Simulation summary

## tetragonal CaLa$_{2}$Zn$_{3}$ (P4/mmm)
r2SCAN+SOC results
mean density of states in a window of roughly ±0.4 eV centred on E$_{F}$: 0.776 states/eV per atom

## tetragonal LaZnAl$_{2}$Si (I4mm), neutral antisite Si on the Zn sublattice (Si$_\text{Zn}$), 25-atom cell
WC results
mean density of states in a window of roughly ±0.4 eV centred on E$_{F}$: 0.427 states/eV per atom